First-principles data

Compound  Symmetry  System  Functional  Remark  Result  expt.
ZnLiNaSiSe₄  Pc, no. 7  -  r²SCAN  -  mean distance d_avg of the 4 nearest atoms from the Si site 2.284 Å  -
Sr4GeTeI2  P2/m  -1.5% uniaxial strain along [100]  HISS  -  calculated band gap Eg 0.8 eV  -
alpha-calcium difluoride  -  uniaxially strained by -2% along [110]  PBEsol  -  static k value 8  unstrained CaF2 (cubic, Fm-3m): static permittivity 6.81 (single crystal, 300 K)
V₂PdO₆  C2/m, no. 12  -  r²SCAN  -  enthalpy of formation -2.0 eV atom⁻¹  -
Rb₂LiTeF  P4/mmm, no. 123  -  PBEsol  without LO-TO splitting  highest-frequency Γ mode without LO–TO splitting 225 1/cm  -
Al₂SrTe₂Se₂  Pnc2, no. 30  -  r²SCAN  -  static k value 10  -
PtSnSe₄  Imma, no. 74  -  PBEsol  doubtful: the gap is so narrow that the bands may be inverted  mh* (harmonic average over directions) 0.482 m_e  -
GaIrV  P6̄2m, no. 189  -  optB86b-vdW+SOC  -  average DOS within approximately ±0.2 eV of the Fermi level 0.556 states/eV per atom  -
PtSrGe₂  R3̄m, no. 166  -  r²SCAN  -  mass per unit volume 8.136 g/cm^3; avg. NN distance rNN 2.720 Å; unit cell dimension a 4.229 Å; c 16.91 Å; mean distance d_avg of the 6 nearest atoms from the Pt site 2.572 Å  -
PbCd3Se2S2  C2  +3% shear strain between [001] and [010]  r²SCAN  -  total energy per atom referenced to zero strain 0.917 meV atom⁻¹; shear stress component 0.341 GPa  -
Au₂BaP₄  I4/mmm, no. 139  -  MACE-MPA-0 (machine-learned potential)  -  shear modulus (VRH average) 11.70 GPa; Hill-averaged Young's modulus 33.31 GPa; C11 102.5 GPa; C12 57.15 GPa; C13 66.71 GPa; C33 76.97 GPa  -
Ru₃Zr₅  P4/mmm, no. 123  -  LDA  -  average DOS within approximately ±0.2 eV of the Fermi level 0.692 states/eV per atom  -
CuNa₂RbO₂  Pnnm, no. 58  -  HSE06  -  calculated minimum vertical band gap 3.243 eV  -
Ge₃Sn₂Se₄Te  R3m, no. 160  -  r²SCAN  -  enthalpy of formation -0.2 eV atom⁻¹  -
ZnMgO₂  Cm, no. 8  -  r²SCAN  -  highest Gamma-point phonon wavenumber of the calculated cell 561.4 1/cm  -
CsKLi2Cl4  Cmmm  -  HSE06  doubtful: the cell and its end members may not have kept one structure  mixing enthalpy with respect to Cmmm CsK₃Cl₄ and Cmmm CsLi₃Cl₄ 113.7 meV atom⁻¹  -